GGA-PBEsol gives Ni2Cu4Al in R3m a unit-cell edge length a of 2.562 Å and a c-axis lattice parameter of 42.30 Å.
r²SCAN gives Ni substituting for Au in V4AuC3 in P63/mmc (12.5% Ni) a unit-cell edge length a of 2.916 Å, a c-axis lattice parameter of 22.93 Å, a mean distance between the dopant and its 12 nearest neighbours of 2.838 Å and a relative change in volume per atom of -0.827 %.
r²SCAN gives lutetium indium fluoride (Lu₂InF₇) in Cmmm a unit-cell edge length a of 6.892 Å, a lattice parameter b of 11.13 Å, a c-axis lattice parameter of 4.278 Å, a ρ_calc of 6.047 g/cm3, a mean nearest-neighbor separation of 2.254 Å and an average nearest-neighbor distance around Lu (CN = 7) of 2.188 Å.
GGA-PBEsol gives Ca2Au2PSb in P3m1 a unit-cell edge length a of 4.448 Å, a c-axis lattice parameter of 7.827 Å, a ρ_calc of 7.762 g/cm3, a mean nearest-neighbor separation of 2.762 Å and a min. internuclear distance of 2.578 Å.
r²SCAN gives the Ir-Al compound IrAl₂ in Cmcm a unit-cell edge length a of 3.927 Å, a lattice parameter b of 12.95 Å, a c-axis lattice parameter of 10.68 Å, a ρ_calc of 9.034 g/cm3, a mean nearest-neighbor separation of 2.500 Å and a min. internuclear distance of 2.440 Å.
GGA-PBEsol gives Sn₃Ge₅SeTe₇ in P1 a unit-cell edge length a of 4.231 Å, a lattice parameter b of 7.483 Å and a c-axis lattice parameter of 14.09 Å.
r²SCAN gives substitutional Lu on the In site (site 1 of 2) in c-In₂O₃ (1 in every 16 substituted) a unit-cell edge length a of 10.18 Å, a mean distance between the dopant and its 6 nearest neighbours of 2.220 Å and a relative change in volume per atom of 0.504 %.
r²SCAN gives substitutional Mn on the Sn site in A15 Ta₃Sn (1 in every 8 substituted) a unit-cell edge length a of 5.268 Å, a mean distance between the dopant and its 12 nearest neighbours of 2.857 Å and a relative change in volume per atom of -1.416 %.
r²SCAN gives substitutional Se on the As site (site 3 of 5) in Mo₄P₃As₅ in Cm (1 in every 15 substituted) a unit-cell edge length a of 8.877 Å, a lattice parameter b of 3.277 Å, a c-axis lattice parameter of 13.37 Å, a mean distance between the dopant and its 6 nearest neighbours of 2.609 Å and a relative change in volume per atom of 0.361 %.
r²SCAN predicts that substitutional Bi on the Sb site in Ga₄GeSb₂Se in I4̄2m (1 in every 10 substituted) has a unit-cell edge length a of 5.956 Å, a c-axis lattice parameter of 11.93 Å, a mean distance between the dopant and its 4 nearest neighbours of 2.685 Å and a relative change in volume per atom of 0.525 %.
r²SCAN predicts that aluminum oxide (Al₂O₃) in Pm has a unit-cell edge length a of 7.202 Å, a lattice parameter b of 3.043 Å and a c-axis lattice parameter of 7.586 Å.
GGA-PBEsol gives substitutional S on the P site in hexagonal Cu₃P (1 in every 6 substituted) a unit-cell edge length a of 6.880 Å, a c-axis lattice parameter of 7.170 Å, a mean distance between the dopant and its 8 nearest neighbours of 2.420 Å and a relative change in volume per atom of 1.076 %.
GGA-PBEsol gives a (110)-oriented film of La-Y-Au compound LaY₄Au₅ (around 10 Å in thickness) a unit-cell edge length a of 5.053 Å, a lattice parameter b of 18.00 Å, a mean nearest-neighbor separation of 2.939 Å and a geometric thickness (center to center of the outermost atoms) of 7.802 Å.
r²SCAN gives substitutional Hf on the Ta site (site 3 of 3) in tantalum titanium vanadium carbide (Ta₃TiVC₅) in R3m (1 in every 12 substituted) a unit-cell edge length a of 3.115 Å, a c-axis lattice parameter of 37.78 Å, a mean distance between the dopant and its 6 nearest neighbours of 2.252 Å and a relative change in volume per atom of 0.621 %.
GGA-PBEsol predicts that the Ti-In compound Ti₃In₂ in R3̄m has a unit-cell edge length a of 4.651 Å, a c-axis lattice parameter of 14.64 Å, a ρ_calc of 6.782 g/cm3, a mean nearest-neighbor separation of 2.843 Å and a min. internuclear distance of 2.827 Å.
r²SCAN predicts that YScN2 in Pmm2 has a unit-cell edge length a of 4.719 Å, a lattice parameter b of 4.723 Å and a c-axis lattice parameter of 9.421 Å.
r²SCAN gives the Ca-Pd-Zn compound CaPd₂Zn₂ in P4/mbm a unit-cell edge length a of 7.486 Å and a c-axis lattice parameter of 2.959 Å.
r²SCAN predicts that Hg substituting for Zn in AgZn2InS4 in I-42m (1 in 10) has a unit-cell edge length a of 5.620 Å, a c-axis lattice parameter of 11.26 Å, a mean distance between the dopant and its 4 nearest neighbours of 2.562 Å and a relative change in volume per atom of 1.406 %.
r²SCAN predicts that substitutional P on the N site (next to 3 Ga and 3 In) in scandium indium gallium nitride (Sc₃In₂GaN₆) in P3̄m1 (1 in every 18 substituted) has a unit-cell edge length a of 3.262 Å, a c-axis lattice parameter of 15.81 Å, a mean distance between the dopant and its 6 nearest neighbours of 2.567 Å and a relative change in volume per atom of 5.418 %.
r²SCAN predicts that Sc2Au2Zn3 in C2/m has a unit-cell edge length a of 9.473 Å, a lattice parameter b of 4.340 Å, a c-axis lattice parameter of 6.367 Å, a ρ_calc of 9.195 g/cm3, a mean nearest-neighbor separation of 2.626 Å and a β angle of the conventional unit cell of 110.2 °.
r²SCAN gives HgZn₅S₄Se₂ in P3m1 a unit-cell edge length a of 3.927 Å and a c-axis lattice parameter of 19.41 Å.
GGA-PBEsol gives nickel copper sulfide (Ni₃CuS₈) in R3̄ a unit-cell edge length a of 7.895 Å and a c-axis lattice parameter of 9.579 Å.
r²SCAN gives substitutional Bi on the Sn site (site 2 of 3) in Ca-Nb-Sn compound CaNb₆Sn₆ in P6/mmm (1 in every 18 substituted) a unit-cell edge length a of 5.796 Å, a c-axis lattice parameter of 9.710 Å, a mean distance between the dopant and its 6 nearest neighbours of 2.955 Å and a relative change in volume per atom of 0.169 %.
rVV10 gives rhombohedral Bi2Se3 in R-3m a unit-cell edge length a of 4.231 Å and a c-axis lattice parameter of 29.13 Å. Experiment gives it a = 4.14, c = 28.6 Å (Sb2Te3 type).